Computed values

tetragonal Cs2MnCl5 [I4mm] by HSE06 → computed minimum direct energy gap 2.30 eV
trigonal PbMgMnCl6 [P-31c] by HSE06 → computed minimum direct energy gap 4.71 eV, computed fundamental gap including spin–orbit effects 3.77 eV
monoclinic Ba2CeCu2S5 [C2/m] by HSE06 → computed minimum direct energy gap 1.57 eV, computed fundamental gap including spin–orbit effects 1.19 eV, computed SOC-corrected minimum direct gap 1.45 eV
orthorhombic Sr5(BO3)3F [Pnma] by HSE06 → computed minimum direct energy gap 5.97 eV, computed fundamental gap including spin–orbit effects 5.97 eV
monoclinic HgTcO4Cl [C2/m] by HSE06 → computed minimum direct energy gap 3.86 eV, computed fundamental gap including spin–orbit effects 3.66 eV, computed SOC-corrected minimum direct gap 3.82 eV
Cs2TeF6 [P-3m1] by r2SCAN → computed minimum direct energy gap 4.32 eV, computed fundamental gap including spin–orbit effects 4.06 eV
rhombohedral ordered CdTe0.2S0.8 [R3m] by HSE06 → computed minimum direct energy gap 0.62 eV, computed fundamental gap including spin–orbit effects 0.30 eV, computed SOC-corrected minimum direct gap 0.30 eV [observed: CdTe0.2S0.8 (alloy): optical gap = 2.0 eV (film, direct allowed transition, Tauc plot); CdTe0.2S0.8 (alloy, wurtzite, P63mc): optical gap = 2.0 eV (film, direct allowed transition, optical transmission)]
Cs3KMn2Br8 [P-3m1] by HSE06 → computed minimum direct energy gap 4.85 eV
rhombohedral Na2LiPuBr6 [R3] by HSE06 → computed minimum direct energy gap 3.48 eV
monoclinic SrSc2Si3O10 [P2_1/m] by HSE06 → computed minimum direct energy gap 6.83 eV, computed fundamental gap including spin–orbit effects 6.79 eV
rhombohedral CsOsCl6 [R-3m] by HSE06 → computed minimum direct energy gap 2.29 eV
TlCdScTe3 [P21/m] by r2SCAN+rVV10 → computed minimum direct energy gap 1.25 eV, computed fundamental gap including spin–orbit effects 0.93 eV
Ce3N4 [R-3m] by HSE06 → computed minimum direct energy gap 2.29 eV, computed fundamental gap including spin–orbit effects 2.01 eV
K4SnGeSe6 [P1] by r2SCAN+rVV10 → computed minimum direct energy gap 2.24 eV, computed fundamental gap including spin–orbit effects 2.13 eV
Li4PbMnO6 [C2] by r2SCAN+U → computed minimum direct energy gap 2.97 eV, computed fundamental gap including spin–orbit effects 2.84 eV
triclinic C11H13NO4 [P-1] by HSE06 → computed minimum direct energy gap 4.03 eV, computed fundamental gap including spin–orbit effects 3.89 eV
triclinic Fe3VSb2(PO4)6 [P1] by HSE06 → computed minimum direct energy gap 2.50 eV, computed fundamental gap including spin–orbit effects 2.46 eV
triclinic MnRhVSe4 [P1] by HSE06 → computed minimum direct energy gap 0.97 eV
Rb3MgBr5 [I4/mcm] by r2SCAN+rVV10 → computed minimum direct energy gap 4.49 eV
monoclinic AgNiP4O12 [C2/c] by HSE06 → computed minimum direct energy gap 2.37 eV
KZnInCl4 [P21/m] by HSE06 → computed minimum direct energy gap 4.72 eV, computed fundamental gap including spin–orbit effects 4.40 eV
monoclinic AlSbI6 [C2/m] by HSE06 → computed minimum direct energy gap 2.68 eV, computed fundamental gap including spin–orbit effects 2.46 eV, computed SOC-corrected minimum direct gap 2.51 eV
C17H16BrNO [P21] by HSE06 → computed minimum direct energy gap 3.47 eV, computed fundamental gap including spin–orbit effects 3.47 eV
trigonal Cu3PO4 [P-3m1] by GW (G0W0@r2SCAN) → computed minimum direct energy gap 2.13 eV, spectral weight of the quasiparticle peak at the VBM 0.65, spectral weight of the quasiparticle peak at the CBM 0.71, computed fundamental gap including spin–orbit effects 1.85 eV, computed SOC-corrected minimum direct gap 2.09 eV